DFT results

AgAsSe2 (R-3m) | r²SCAN+rVV10 | net magnetic moment μ: 0.0 μB per atom
Y2SnC (P63/mmc) | r²SCAN+rVV10 | width of the spectral range with hyperbolic behavior: 0.57 eV | CIELAB chroma: 10 | CIE 1976 lightness (L*): 77 | a* (CIE 1976 L*a*b*): -3 | b*: 9 | minimum plasma energy over polarizations: 1.27 eV
CuPSe3 (P-31m) | r²SCAN (remark: the magnetic order is undecided) | net magnetic moment μ: 0.0 μB per atom
Sr6HgRe12O48 (P422), gap: HSE06, wavelength: 420, thickness: 500 | r²SCAN with independent particles and HSE06's gap | spread in the absorption edge across light polarizations: 0.05 eV | optical absorption coefficient α at 420 nm: 0.00 per μm | theoretical maximum solar cell efficiency for a film 500 nm thick: 0.3 % | high-frequency dielectric constant ε_∞ in the independent-particle approximation: 3.32 | reciprocal dispersive power: 24.0
NaIn2Sn (P4/mmm) | r²SCAN | min. plasma freq. over all directions: 7.56 eV | intraband plasma frequency maximised over crystal directions: 8.52 eV | v_F (rms): 13.12 10⁵ m/s | ρλ: 10.8 10⁻¹⁶ Ω m² | resistivity × electron MFP, best axis: 9.6 10⁻¹⁶ Ω m² | worst-axis ρλ product: 11.5 10⁻¹⁶ Ω m²
TiGaAl2 (I4/mmm) | phonons alone in PBEsol, at 300 K | 300 K mean free path of conduction electrons: 14.7 nm
LiMgAg (I4mm), wavelength: 350, thickness: 10 | GGA-PBEsol | b*: 16 | CIELAB chroma: 16 | solar absorptance of a flat surface: 17 % | visible light transmittance of a film 10 nm thick: 48 % | width of the spectral range with hyperbolic behavior: 0.00 eV | ΔR between polarizations at 350 nm: 5 points
Zn2VN3 (Cmc21) | r²SCAN+rVV10 | formation energy per atom: -0.6 eV per atom
Fr2Pb2O3 (I213) | r²SCAN+rVV10 | orientation-averaged dn/dp: 33.63 10⁻³ per GPa | maximum stress-optic coefficient: 58.3 per TPa | maximum acousto-optical figure of merit n⁶p²/(ρv³) for longitudinal sound waves: 74.81 10⁻¹⁵ s³/kg | maximum Brillouin figure of merit n⁷p²/(ρv): 343.6 10⁻⁹ m² s/kg
Rh3Pt7H2 (R-3m) | r²SCAN | volumetric mass density: 18.13 g cm⁻³ | energy relative to competing phases: 41 meV atom⁻¹ | cohesion energy: 5.05 eV per atom | electronic DOS g(E_F): 1.18 per eV per atom
cubic perovskite strontium metasilicate | r²SCAN | highest hole effective mass in any crystal direction: 1.58 m_e | energy separation to the next band at the valence band maximum: 0.00 eV | minimum energy separation to the next conduction band for states near the CBM: 2.62 eV | minimum energy spacing between the highest and second-highest valence bands near the band edge: 0.00 eV
La2TbS4 (I-42d) | r²SCAN | formation energy per atom: -2.4 eV per atom
Br4Cl3F (Amm2) | HSE | calculated energy gap: 2.8 eV
Be7SiN6 (Pmn21) | r²SCAN | cell volume per atom: 7 Å3/atom
Rb6CdBr8F32 (P222) | r²SCAN+rVV10 | volumetric mass density: 3.63 g cm⁻³ | energy relative to competing phases: 21 meV atom⁻¹ | cohesion energy: 2.66 eV per atom
calcium bromide chloride (Pnma) | r²SCAN+rVV10, at 0 K, by one route | P_sp: 0.0 μC cm⁻²